Computed values

a mean-field microkinetic model on RPBE//rev-vdW-DF2 (worse than guessing on published processes) predicts that the IrCl3/HCOOH thermal ALD process for Ir on Ir(111) (doses: 10 Pa for 2 s then 100 Pa for 10 s, with 5 s purges) (remark: this model missed its lab check; no growth of Ir; that may be false, as this functional puts deposition too far uphill) has a net growth per cycle of iridium at a deposition temperature of 100 °C of 0.00 atoms/nm².

a mean-field microkinetic model on RPBE//rev-vdW-DF2 (worse than guessing on published processes) gives thermal ALD of IrSi on Si-terminated IrSi(011) (axes b < a < c) from Ir(acac)3, then SiH4 (doses: 10 Pa for 2 s then 100 Pa for 10 s, with 5 s purges, acac: acetylacetonate) (remark: this model missed its lab check; growth from the precursor alone may be false; the model has no sink for the precursor's carbon, so any that stays limits growth; no growth of IrSi; that may be false, as this functional puts deposition too far uphill) a net growth per cycle of iridium at a deposition temperature of 200 °C of 0.00 atoms/nm², a net growth per cycle of silicon at a deposition temperature of 200 °C of 0.00 atoms/nm², a net growth per cycle of iridium at a deposition temperature of 300 °C of 0.00 atoms/nm², a net growth per cycle of silicon at a deposition temperature of 300 °C of 0.00 atoms/nm², a net growth per cycle of iridium at a deposition temperature of 400 °C of 0.00 atoms/nm² and a net growth per cycle of silicon at a deposition temperature of 400 °C of 0.00 atoms/nm².